DFT results

- amorphous ternary oxide containing indium and gallium in a mole ratio of 1 to 2, O atom (bonded to 3 Ga; 3.47 Å from the defect) at an O vacancy holding one H (charge +1; as H on metal; the missing O was bonded to 1 In and 3 Ga; nearest metals Ga at 1.9 Å, Ga at 1.9 Å, Ga at 2.4 Å, In at 2.7 Å and Ga at 3.2 Å): HSE06 on r2SCAN geometries (remark: such values missed their lab check; a learned potential made the glass) quadrupole coupling C_Q of ¹⁷O 6.32 MHz
- amorphous oxide with a metal composition of In:Ga:Zn = 1:2:1, O atom (bonded to 2 Ga and 1 Zn; 2.76 Å from the defect) at interstitial H (charge -1; as a hydroxyl; nearest metals Zn at 2.5 Å, Ga at 2.5 Å, Ga at 2.6 Å, Zn at 2.9 Å and Ga at 3.1 Å): r2SCAN (remark: such values missed their lab check; a learned potential made the glass; it may ionize in a larger cell; metals trap two of the electrons, and in HSE06 such forms are almost never as stable as charge +1; includes a lasting rearrangement of the glass) quadrupole coupling C_Q of ¹⁷O 5.28 MHz, field-gradient asymmetry η 0.52
- amorphous ternary oxide containing indium and gallium in a mole ratio of 3 to 1, O atom (bonded to 2 In and 2 Ga; 2.84 Å from the defect) at interstitial H (charge -1; as H on metal; nearest metals Ga at 1.6 Å, In at 2.3 Å, In at 3.0 Å, Ga at 3.4 Å and In at 3.5 Å): LAK on r2SCAN geometries (remark: such values missed their lab check; a learned potential made the glass; usually not the lowest form at this charge; includes a lasting rearrangement of the glass) quadrupole coupling C_Q of ¹⁷O -2.97 MHz
- amorphous ternary oxide containing gallium and zinc in a mole ratio of 1 to 5, O atom (bonded to 4 Zn; 3.61 Å from the defect) at an O vacancy with one H 2.5 Å away (charge -1; as H on metal; the missing O was bonded to 1 Ga and 3 Zn; the metals nearest to the vacant site are Ga at 1.6 Å, Zn at 1.6 Å, Zn at 1.7 Å, Zn at 2.5 Å and Ga at 3.2 Å): HSE06 on r2SCAN geometries (remark: such values missed their lab check; a learned potential made the glass; metals trap two of the electrons, and in HSE06 such forms are almost never as stable as charge +1) quadrupole coupling C_Q of ¹⁷O 2.35 MHz
- Ga2O3 (amorphous), O atom (bonded to 3 Ga; 2.91 Å from the defect) at an O vacancy holding one H (charge +1; as H on metal; the missing O was bonded to 3 Ga; nearest metals Ga at 2.0 Å, Ga at 2.0 Å, Ga at 2.2 Å, Ga at 3.1 Å and Ga at 3.3 Å): LAK on r2SCAN geometries (remark: such values missed their lab check; a learned potential made the glass) quadrupole coupling C_Q of ¹⁷O 4.10 MHz
- amorphous oxide with a metal composition of In:Ga:Zn = 2:3:1, O atom (bonded to 3 In and 1 Zn at 1.98 to 2.20 Å), defect-free, quenched sample 5: r2SCAN with semicore states (remark: such values missed their lab check; a learned potential made the glass) quadrupole coupling C_Q of ¹⁷O -1.97 MHz
- amorphous ternary oxide containing indium and gallium in a mole ratio of 2 to 1, O atom (bonded to 1 In and 2 Ga; 3.69 Å from the defect) at an O vacancy (charge 0; the missing O was bonded to 2 In and 1 Ga; nearest metals Ga at 1.6 Å, In at 2.0 Å, In at 2.6 Å, In at 3.1 Å and In at 3.4 Å): r2SCAN (remark: such values missed their lab check; a learned potential made the glass) quadrupole coupling C_Q of ¹⁷O -3.67 MHz, field-gradient asymmetry η 0.54
- amorphous ternary oxide containing gallium and zinc in a mole ratio of 1 to 2, O atom (bonded to 1 Ga and 3 Zn; 2.86 Å from the defect) at an O vacancy (charge 0; the missing O was bonded to 4 Zn; nearest metals Zn at 1.5 Å, Zn at 1.6 Å, Zn at 1.9 Å, Zn at 2.2 Å and Zn at 3.1 Å): LAK on r2SCAN geometries (remark: such values missed their lab check; a learned potential made the glass) quadrupole coupling C_Q of ¹⁷O 5.08 MHz
- amorphous oxide with a metal composition of In:Ga:Zn = 3:2:1, O atom (bonded to 3 In and 1 Zn at 1.96 to 2.25 Å), defect-free, quenched sample 6: r2SCAN with semicore states (remark: such values missed their lab check; a learned potential made the glass) quadrupole coupling C_Q of ¹⁷O 2.69 MHz
- amorphous oxide with a metal composition of In:Ga:Zn = 1:4:1, O atom (bonded to 1 In, 2 Ga and 1 Zn; 3.05 Å from the defect) at an O vacancy holding one H (charge +1; as H on metal; the missing O was bonded to 1 In and 3 Ga; nearest metals Ga at 1.9 Å, Ga at 2.1 Å, Ga at 2.5 Å, In at 2.5 Å and Ga at 3.2 Å): r2SCAN (remark: such values missed their lab check; a learned potential made the glass) quadrupole coupling C_Q of ¹⁷O 2.81 MHz, field-gradient asymmetry η 0.37
- a-InGaZnO4 at a low density of 5.24 g/cm³, O atom (bonded to 3 In; 3.52 Å from the defect) at an O vacancy with one H 4.2 Å away (charge -1; as H on metal; the missing O was bonded to 2 In and 1 Zn; the metals nearest to the vacant site are In at 1.6 Å, In at 1.8 Å, Zn at 2.2 Å, Zn at 2.6 Å and In at 3.4 Å): LAK on r2SCAN geometries (remark: such values missed their lab check; a learned potential made the glass; metals trap two of the electrons, and in HSE06 such forms are almost never as stable as charge +1; the sign means little, as η is near 1) quadrupole coupling C_Q of ¹⁷O 1.73 MHz
- amorphous In-Zn oxide (In:Zn = 2:1), O atom (bonded to 4 In; 3.93 Å from the defect) at an O vacancy holding one H (charge +1; as H on metal; the missing O was bonded to 3 In and 1 Zn; nearest metals Zn at 2.0 Å, In at 2.1 Å, In at 2.2 Å, In at 2.8 Å and In at 3.5 Å): r2SCAN (remark: such values missed their lab check; a learned potential made the glass) quadrupole coupling C_Q of ¹⁷O 0.55 MHz, field-gradient asymmetry η 0.34
- amorphous ternary oxide containing gallium and zinc in a mole ratio of 5 to 1, O atom (bonded to 2 Ga and 1 Zn; 2.97 Å from the defect) at interstitial H (charge -1; as H on metal; nearest metals Ga at 1.6 Å, Ga at 2.1 Å, Ga at 2.5 Å, Ga at 3.0 Å and Ga at 3.7 Å): HSE06 on r2SCAN geometries (remark: such values missed their lab check; a learned potential made the glass; usually not the lowest form at this charge; includes a lasting rearrangement of the glass) quadrupole coupling C_Q of ¹⁷O 5.16 MHz
- amorphous Ga-Zn oxide (Ga:Zn = 2:1), O atom (bonded to 2 Ga and 1 Zn; to 3 Ga and 1 Zn without the defect; 2.59 Å from the defect) at an O vacancy holding two H (charge +2; as one H on metal and a hydroxyl; the missing O was bonded to 2 Ga and 1 Zn; nearest metals Ga at 1.7 Å, Zn at 2.0 Å, Ga at 2.5 Å, Zn at 2.9 Å and Ga at 3.1 Å): LAK on r2SCAN geometries (remark: such values missed their lab check; a learned potential made the glass; includes a lasting rearrangement of the glass) quadrupole coupling C_Q of ¹⁷O 5.03 MHz
- amorphous oxide with a metal composition of In:Ga:Zn = 4:1:1, O atom (bonded to 2 Ga and 1 Zn; 3.28 Å from the defect) at an O vacancy holding one H (charge -1; as H on metal; the missing O was bonded to 2 In, 1 Ga and 1 Zn; nearest metals Zn at 2.0 Å, In at 2.2 Å, In at 2.3 Å, Ga at 2.5 Å and Ga at 3.3 Å): LAK on r2SCAN geometries (remark: such values missed their lab check; a learned potential made the glass; it may ionize in a larger cell; metals trap two of the electrons, and in HSE06 such forms are almost never as stable as charge +1) quadrupole coupling C_Q of ¹⁷O 4.73 MHz
- amorphous ternary oxide containing indium and zinc in a mole ratio of 1 to 3, O atom (bonded to 1 In and 3 Zn; 3.89 Å from the defect) at an O vacancy (charge +2; the missing O was bonded to 1 In and 3 Zn; nearest metals Zn at 2.3 Å, In at 2.3 Å, Zn at 2.6 Å, Zn at 2.7 Å and Zn at 2.7 Å): r2SCAN (remark: such values missed their lab check; a learned potential made the glass) quadrupole coupling C_Q of ¹⁷O 1.33 MHz, field-gradient asymmetry η 0.29